Simulation summary

PdSe2 (space group Pa-3), Na substituting for Pd, 1 in 8 / optB88-vdW / density of states within about 0.4 eV of the Fermi energy: 0.543 states/eV per atom
Ru3Ta2(1 1 0) slab (space group #139), t_film = 4.5 Å / PBEsol / surface energy γ: 2.4 J m⁻²
NiPd3Fe2, (100) slab, film thickness ca. 12 Å, Miller indices {112} referred to the underlying tetragonal lattice / HSE06 / density of states within about 0.2 eV of the Fermi energy: 0.311 states/eV per atom / spin polarisation of the electronic states near the Fermi level: -44.30 % / largest single-site spin moment (m_max): 3.614 μ_B
Ba3Zn4Ge2 (space group C2/m), (110) surface, 8.2 Å film / HSE06 (remark: doubtful: it includes the strain energy of another functional's geometry) / surface energy γ: 0.8 J m⁻²
ScTiAl6 (space group P4/mmm), neutral Al-on-Sc antisite, 32-atom cell, from the pure elements / HSE06 (remark: doubtful: it includes the strain energy of another functional's geometry) / formation energy: 2.8 eV
BaSr3In4P4 (space group I4mm) / SCAN+rVV10 (remark: doubtful: it includes the strain energy of another functional's geometry) / ΔE_mix vs. P4/nmm SrInP and P4/nmm BaInP: 10.70 meV per atom
InBi2S4I(0 1 0) slab (space group #12), t_film = 7.9 Å / HISS+SOC / EA: 4.2 eV
Ba2Sr7 (space group P-31m), neutral Ba-on-Sr antisite (next to 6 Ba and 6 Sr), 27-atom cell, Ba-rich / optPBE-vdW (remark: doubtful: it includes the strain energy of another functional's geometry) / formation energy: 0.0 eV
Zn4Cd2S3Se3 (space group #156), neutral vacant zinc site (VZn) (site 4 of 4), periodic cell with 48 atoms / r2SCAN+D4 (remark: doubtful) / total magnetic moment per cell: 0.216 μ_B / largest single-site spin moment (m_max): 0.028 μ_B
Ba2Si (space group Pnma), (010) surface, 10.5 Å film / WC / EA: 0.5 eV
Ni2ZrGe3 (space group #139), arsenic substituting for germanium (AsGe) (5-fold site), 1 out of 12 / PET-OMAD-S (machine-learned potential) / substitution energy: -0.2 eV
PdLaP (space group #194) / PBEsol / formation enthalpy: -1.3 eV/atom